crystal; system; functional; remark; result
CH3N(CH)CH2(ads) → CH3N(CH)CH(ads) + H(ads) on IrAl(110) with mixed Al/Ir termination; -; harmonic transition-state theory on rev-vdW-DF2; this method missed its lab check on barriers; "log10 of the forward rate constant in s⁻¹ (200 °C) 4.5; log10 of the forward rate constant in s⁻¹ (300 °C) 5.9; log10 of the forward rate constant in s⁻¹ (400 °C) 6.9; log10 of the backward rate constant in s⁻¹ (300 °C, per site at unit coverages) 2.0"
*SiHCl3 → *SiHCl2 + *Cl on Mo5Si3(110) (Si-terminated); -; harmonic transition-state theory on RPBE//rev-vdW-DF2; the reactant is unbound in this method, so this means little; "log10 of the forward rate constant in s⁻¹ (200 °C) 4.7; log10 of the forward rate constant in s⁻¹ (300 °C) 5.9; log10 of the forward rate constant in s⁻¹ (400 °C) 6.8"
reaction Mo(N(CH3)2)4* + H* → Mo(N(CH3)2)3* + HN(CH3)2* on Mo(110) precovered with 4.6 H per nm²; 1.75 nm² surface supercell; harmonic transition-state theory on r²SCAN+rVV10//rev-vdW-DF2; "the same calculation in rev-vdW-DF2 missed its lab check on clean surfaces' barriers; may be too fast, as any rise to the separated fragments isn't counted"; "log10 of the forward rate constant in s⁻¹ (200 °C, per site at unit coverages) -1.5; log10 of the forward rate constant in s⁻¹ (300 °C, per site at unit coverages) 1.1; log10 of the forward rate constant in s⁻¹ (400 °C, per site at unit coverages) 2.8"
PH2(a) → PH(a) + H(a) on the (110) face of CsCl-prototype RuSi terminated by both Ru and Si; -; harmonic transition-state theory on RPBE//rev-vdW-DF2; -; "log10 of the forward rate constant in s⁻¹ (200 °C) 5.1; log10 of the forward rate constant in s⁻¹ (300 °C) 6.5; log10 of the forward rate constant in s⁻¹ (400 °C) 7.4; log10 of the backward rate constant in s⁻¹ (300 °C, per site at unit coverages) 8.9"
Al/Ni-terminated NiAl(110): AlH3(N(CH3)3)* -> AlH2(N(CH3)3)* + H*; -; harmonic transition-state theory on RPBE//rev-vdW-DF2; -; "log10 of the forward rate constant in s⁻¹ (200 °C) 12.4; log10 of the forward rate constant in s⁻¹ (300 °C) 12.5; log10 of the forward rate constant in s⁻¹ (400 °C) 12.6; log10 of the backward rate constant in s⁻¹ (300 °C, per site at unit coverages) 11.4; log10 of the reaction probability per collision from the gas (300 °C) 0.0"
surface reaction Si3H8* → SiH3SiHSiH3* + H* on the Si-terminated MnP-type RhSi(011) surface (axes b < a < c); -; harmonic transition-state theory on RPBE//rev-vdW-DF2; "it probably has a faster way to split; the reactant is unbound in this method, so this means little"; "log10 of the forward rate constant in s⁻¹ (200 °C) 9.3; log10 of the forward rate constant in s⁻¹ (300 °C) 10.4; log10 of the forward rate constant in s⁻¹ (400 °C) 11.2"
hydrogen transfer from adsorbed SiH2N(C(CH3)(NCH3))(CH3) to the Ni-terminated δ-Ni2Si(100) surface (b < a < c cell) leaving adsorbed SiHN(C(CH3)(NCH3))(CH3); -; harmonic transition-state theory on rev-vdW-DF2; this method missed its lab check on barriers; "log10 of the forward rate constant in s⁻¹ (200 °C) 10.3; log10 of the forward rate constant in s⁻¹ (300 °C) 10.8; log10 of the forward rate constant in s⁻¹ (400 °C) 11.2; log10 of the backward rate constant in s⁻¹ (300 °C, per site at unit coverages) 10.4"
the reaction Rh(CH2CHCH2)3* → Rh(CH2CHCH2)2(CH2CHCH)* + H* on Rh(111) precovered with 3.2 CH2CHCH2 per nm²; 1.57 nm² cell; harmonic transition-state theory on RPBE//rev-vdW-DF2; "may be too fast, as any rise to the separated fragments isn't counted; the reactant is unbound in this method, so this means little"; "log10 of the forward rate constant in s⁻¹ (200 °C) -16.9; log10 of the forward rate constant in s⁻¹ (300 °C) -11.7; log10 of the forward rate constant in s⁻¹ (400 °C) -8.1"
elementary step CH3N(CH2)CH3* + * → N(CH3)2* + CH2* on Al-terminated Al3Ta(110); -; harmonic transition-state theory on rev-vdW-DF2; this method missed its lab check on barriers; "log10 of the forward rate constant in s⁻¹ (200 °C) -2.0; log10 of the forward rate constant in s⁻¹ (300 °C) 0.8; log10 of the forward rate constant in s⁻¹ (400 °C) 2.8; log10 of the backward rate constant in s⁻¹ (300 °C, per site at unit coverages) -3.5"
cyclo[CH(SiH2)CHCHCHCH](ads) → C5H5(ads) + SiH2(ads) over Si-terminated TaSi2 (10-12); -; harmonic transition-state theory on optB88-vdW//rev-vdW-DF2; the same calculation in rev-vdW-DF2 missed its lab check on barriers; "log10 of the forward rate constant in s⁻¹ (200 °C) 3.7; log10 of the forward rate constant in s⁻¹ (300 °C) 5.5; log10 of the forward rate constant in s⁻¹ (400 °C) 6.8; log10 of the backward rate constant in s⁻¹ (300 °C, per site at unit coverages) 7.5"
elementary step TiCl3* → TiCl2* + Cl* on the Si-terminated (210) surface of TiSi (cell with b < c < a); -; harmonic transition-state theory on r²SCAN+rVV10//rev-vdW-DF2; the same calculation in rev-vdW-DF2 missed its lab check on barriers; "log10 of the forward rate constant in s⁻¹ (200 °C) 5.7; log10 of the forward rate constant in s⁻¹ (300 °C) 6.9; log10 of the forward rate constant in s⁻¹ (400 °C) 7.8; log10 of the backward rate constant in s⁻¹ (300 °C, per site at unit coverages) 10.9"
dissociation of adsorbed BCl3 into adsorbed BCl2 and Cl on Ir(111); -; harmonic transition-state theory on rev-vdW-DF2; this method missed its lab check on barriers; "log10 of the forward rate constant in s⁻¹ (200 °C) 11.9; log10 of the forward rate constant in s⁻¹ (300 °C) 12.1; log10 of the forward rate constant in s⁻¹ (400 °C) 12.2; log10 of the backward rate constant in s⁻¹ (300 °C, per site at unit coverages) 7.1; log10 of the reaction probability per collision from the gas (300 °C) 0.0"
reaction NiCp2* → Ni(Cp)* + (Cp)* on Si-terminated NiSi2(111); -; harmonic transition-state theory on rev-vdW-DF2; "this method missed its lab check on barriers; DFT didn't follow the whole path"; "log10 of the forward rate constant in s⁻¹ (200 °C) 6.7; log10 of the forward rate constant in s⁻¹ (300 °C) 7.9; log10 of the forward rate constant in s⁻¹ (400 °C) 8.7; log10 of the backward rate constant in s⁻¹ (300 °C, per site at unit coverages) -9.3; log10 of the reaction probability per collision from the gas (300 °C) -0.7"
*Al(CH3)2Cl + *ScBr3 → *Al(CH3)2BrCl + *ScBr2 on the mixed Al/Sc-terminated Al3Sc(111) surface; -; harmonic transition-state theory on optB88-vdW//rev-vdW-DF2; "the same calculation in rev-vdW-DF2 missed its lab check on barriers; a lower path, on which other bonds change too, may exist; only an estimate, as no saddle converged"; "log10 of the forward rate constant in s⁻¹ (200 °C, per site at unit coverages) -1.3; log10 of the forward rate constant in s⁻¹ (300 °C, per site at unit coverages) 1.3; log10 of the forward rate constant in s⁻¹ (400 °C, per site at unit coverages) 3.1; log10 of the backward rate constant in s⁻¹ (300 °C, per site at unit coverages) 10.0"
Ti(CH3CH(CH2)CH3)(CH3)Cl2(ad) → Ti(CH3)Cl2(ad) + CH3CH(CH2)CH3(ad) on Al3Ti(110) (Al-terminated); -; harmonic transition-state theory on RPBE//rev-vdW-DF2; -; "log10 of the forward rate constant in s⁻¹ (200 °C) 9.7; log10 of the forward rate constant in s⁻¹ (300 °C) 10.4; log10 of the forward rate constant in s⁻¹ (400 °C) 10.9; log10 of the backward rate constant in s⁻¹ (300 °C, per site at unit coverages) 8.2"
HCN(ads) → CH(ads) + N(ads) on CoAl(110) with mixed Al/Co termination; -; harmonic transition-state theory on r²SCAN+rVV10//rev-vdW-DF2; "the same calculation in rev-vdW-DF2 missed its lab check on barriers; the slab's lower magnetic state isn't used"; "log10 of the forward rate constant in s⁻¹ (200 °C) -5.1; log10 of the forward rate constant in s⁻¹ (300 °C) -1.9; log10 of the forward rate constant in s⁻¹ (400 °C) 0.3; log10 of the backward rate constant in s⁻¹ (300 °C, per site at unit coverages) -2.3; log10 of the reaction probability per collision from the gas (300 °C) 0.0"
reaction MoBr2* + H* → MoBr* + HBr* on Si-terminated tetragonal MoSi2(112); -; harmonic transition-state theory on optB88-vdW//rev-vdW-DF2; the same calculation in rev-vdW-DF2 missed its lab check on barriers; "log10 of the forward rate constant in s⁻¹ (200 °C, per site at unit coverages) -6.5; log10 of the forward rate constant in s⁻¹ (300 °C, per site at unit coverages) -3.1; log10 of the forward rate constant in s⁻¹ (400 °C, per site at unit coverages) -0.6; log10 of the backward rate constant in s⁻¹ (300 °C, per site at unit coverages) 10.8"
splitting of C2H2* into 2 CH* on the PtSi(011) slab terminated by Si atoms (axes ordered b < a < c); -; harmonic transition-state theory on RPBE//rev-vdW-DF2; the surface itself rearranges; "log10 of the forward rate constant in s⁻¹ (200 °C) -18.4; log10 of the forward rate constant in s⁻¹ (300 °C) -13.0; log10 of the forward rate constant in s⁻¹ (400 °C) -9.2; log10 of the backward rate constant in s⁻¹ (300 °C, per site at unit coverages) 5.0; log10 of the reaction probability per collision from the gas (300 °C) -14.0"
reaction H2* → 2 H* on Si-terminated C49-TiSi2(021) (axes a < c < b); -; harmonic transition-state theory on rev-vdW-DF2; "this method missed its lab check on barriers; DFT didn't follow the whole path"; "log10 of the forward rate constant in s⁻¹ (200 °C) 8.2; log10 of the forward rate constant in s⁻¹ (300 °C) 8.5; log10 of the forward rate constant in s⁻¹ (400 °C) 8.7; log10 of the backward rate constant in s⁻¹ (300 °C, per site at unit coverages) 5.5; log10 of the reaction probability per collision from the gas (300 °C) -2.5"
ring-opening step cyclo[C(CHC)CCCHCHCH]* -> CCHCHCHC(C)CHC* on the Ru(0001) surface; -; harmonic transition-state theory on rev-vdW-DF2; this method missed its lab check on barriers; "log10 of the forward rate constant in s⁻¹ (200 °C) 4.0; log10 of the forward rate constant in s⁻¹ (300 °C) 5.6; log10 of the forward rate constant in s⁻¹ (400 °C) 6.8; log10 of the backward rate constant in s⁻¹ (300 °C) 2.8"
elementary step MoF6(ads) + H(ads) → MoF5(ads) + HF(ads) on the Si-terminated (110) surface of Mo3Si; -; harmonic transition-state theory on rev-vdW-DF2; this method missed its lab check on barriers; "log10 of the forward rate constant in s⁻¹ (200 °C, per site at unit coverages) -2.1; log10 of the forward rate constant in s⁻¹ (300 °C, per site at unit coverages) 0.5; log10 of the forward rate constant in s⁻¹ (400 °C, per site at unit coverages) 2.4; log10 of the backward rate constant in s⁻¹ (300 °C, per site at unit coverages) -1.2"
elementary step Al(CH3)3* + * → Al(CH3)2* + CH3* on Al-terminated RuAl(100); -; harmonic transition-state theory on rev-vdW-DF2; this method missed its lab check on barriers; "log10 of the forward rate constant in s⁻¹ (200 °C) 3.7; log10 of the forward rate constant in s⁻¹ (300 °C) 5.4; log10 of the forward rate constant in s⁻¹ (400 °C) 6.6; log10 of the backward rate constant in s⁻¹ (300 °C, per site at unit coverages) 7.6; log10 of the reaction probability per collision from the gas (300 °C) -1.0"
Ta((CH3)3CNH2)(NH2)* → Ta(NH2)* + (CH3)3CNH2* on the N-terminated ε-TaN(10-11) surface; -; harmonic transition-state theory on rev-vdW-DF2; this method missed its lab check on barriers; "log10 of the forward rate constant in s⁻¹ (200 °C) 1.2; log10 of the forward rate constant in s⁻¹ (300 °C) 3.3; log10 of the forward rate constant in s⁻¹ (400 °C) 4.8; log10 of the backward rate constant in s⁻¹ (300 °C, per site at unit coverages) 1.4"
dissociation of adsorbed C2H5 into adsorbed CH3 and CH2 on Ni/Si-terminated NiSi(010) (lattice parameters b < a < c); -; harmonic transition-state theory on r²SCAN+rVV10//rev-vdW-DF2; the same calculation in rev-vdW-DF2 missed its lab check on barriers; "log10 of the forward rate constant in s⁻¹ (200 °C) -10.6; log10 of the forward rate constant in s⁻¹ (300 °C) -6.5; log10 of the forward rate constant in s⁻¹ (400 °C) -3.7; log10 of the backward rate constant in s⁻¹ (300 °C, per site at unit coverages) -11.9"